First-principles data

Ru₄Co₄Si₃Ge [No. 6] | PET-OMat-S (machine-learned potential) | atomic volume: 12 Å3/atom
Cu₄Al₂InBS₈ [No. 5], +0.5% biaxial strain in the (001) plane | PET-OMAD-S (machine-learned potential) | strain energy per atom: 0.399 meV atom⁻¹ | average in-plane stress (tensile positive): 0.737 GPa
C4H9Cl2F3O3PSeSb [P21/c], on the lattice of C4H9Cl2F3O3PSSb | rVV10 (remark: doubtful: two programs disagree under rVV10) | CBM effective mass: 2.61 mₑ
CsScSSe [No. 160] | DFT-PBEsol | atomic volume: 27 Å3/atom
alpha-NiMoO4 [C2/m] | DFT (r2SCAN) (remark: doubtful) | CBM effective mass: 2.07 mₑ
Cu₂HgTiS₄ [No. 121] | r2SCAN0 | calculated minimum direct band gap: 2.277 eV
Sc4RhCo3 [P4/mmm] | RPA@r2SCAN (remark: doubtful: it includes the strain energy of another functional's geometry) | ΔH_f: -0.5 eV atom⁻¹
rhombohedral TbOF | DFT-PBEsol | magnetization M: 2.0 μB/atom
NaSrSb [No. 194] | DFT-PBEsol | atomic volume: 31 Å3/atom
Sc₃CoAg₂ [No. 123], +0.75% biaxial strain in the (001) plane | LAK | density of states within about 0.2 eV of the Fermi energy: 0.564 states/eV per atom | spin polarization ratio near the Fermi energy: 14.57 % | highest spin moment of any atom: 1.468 Bohr magnetons
Pt₂Ni₃Al₅ [No. 12], +1.5% biaxial strain in the (001) plane | PET-OMAD-S (machine-learned potential) | atomic volume: 13 Å3/atom
Mg₂Cd₃Se₃Te₂ [No. 160] | hybrid DFT (HSE06) | calculated band gap E_g: 1.2 eV
ErMg2La [Fm-3m] | DFT (LDA) | magnetization M: 0.6 μB/atom
C₁₅H₁₅N₃O₂ [No. 2], at 2 GPa | PBEsol+D3(BJ) | directionally averaged hole effective mass (harmonic mean): 2.390 mₑ
ZrSnTe₄ [No. 36], +1.5% uniaxial strain along [010] | rev-vdW-DF2 | atomic volume: 32 Å3/atom
Zn₄O₃Te [No. 121] | SG4 | C44: 40.51 GPa | Hill-averaged Poisson ratio: 0.377 | longitudinal sound velocity v_l (polycrystalline): 4.741 km/s | S-wave velocity of the polycrystalline material: 2.108 km/s | Debye temperature from elastic constants: 288.9 K